hexagonal yttrium gold germanide (YAuGe) (space group P6₃mc); r2SCAN meta-GGA; net magnetization: 0.00 Bohr magnetons per atom
trigonal Ta₂CTe₂ (space group P3̄m1); DFT (PBE); net magnetization: 0.00 Bohr magnetons per atom